Calculated properties

titanium (Ti) in P63/mmc, #194, S trapped at a vacancy, exposed to H2S and H2 at 1 bar each, equilibrium vacancy population, compound formation suppressed; RPBE on rescaled r2SCAN geometries (remark: not checked against measurements; beyond the dilute limit, so only a formal value); log10 of the equilibrium concentration of dissolved S in atoms per host atom at 100 °C 5.4; log10 of the equilibrium concentration of dissolved S in atoms per host atom at 400 °C 2.2; log10 of the equilibrium concentration of dissolved S in atoms per host atom at 800 °C 0.9
pentatitanium trisilicide (Ti5Si3) in P63/mcm, #193, S_i center, p(S2) = 1 bar, compound formation neglected; PBEsol on rescaled r2SCAN geometries (remark: not checked against measurements; beyond the dilute limit, so only a formal value); log10 of the equilibrium concentration of dissolved S in atoms per host atom at 100 °C 49.1; log10 of the equilibrium concentration of dissolved S in atoms per host atom at 400 °C 24.6; log10 of the equilibrium concentration of dissolved S in atoms per host atom at 800 °C 13.2
Ru in P63/mmc, interstitial S, under 1 bar of S2, if no compound forms; PBEsol on rescaled r2SCAN geometries (remark: not checked against measurements; the small cell strains the interstitial, raising its energy); log10 of the equilibrium concentration of dissolved S in atoms per host atom at 100 °C -48.3; log10 of the equilibrium concentration of dissolved S in atoms per host atom at 400 °C -29.2; log10 of the equilibrium concentration of dissolved S in atoms per host atom at 800 °C -20.3
tantalum metal (Ta) in Im-3m, #229, S trapped at a vacancy, equilibrium vacancies, 1 bar S2, compound formation excluded; PBEsol on rescaled r2SCAN geometries (remark: not checked against measurements; beyond the dilute limit, so only a formal value); log10 of the equilibrium concentration of dissolved S in atoms per host atom at 100 °C 5.3; log10 of the equilibrium concentration of dissolved S in atoms per host atom at 400 °C 1.3; log10 of the equilibrium concentration of dissolved S in atoms per host atom at 800 °C -0.5